Calculated properties

Task: estimate the r2SCAN+U result for monoclinic BiO$_{12}$TbV$_2$W$_2$ in P2$_1$, #4 (remark: 4f moments left out).
Answer: largest atom-resolved magnetic moment 1.48 μ_B, net magnetization 0.22 T and min(E$_{non}$-FM) − E$_{FM}$ 1 meV per magnetic atom

Task: estimate the r2SCAN+U+rVV10 result for monoclinic Cs$_2$F$_6$MnNb$_2$O$_6$Zr in C2/m, #12.
Answer: magnetic moment per atom 0.0 μB per atom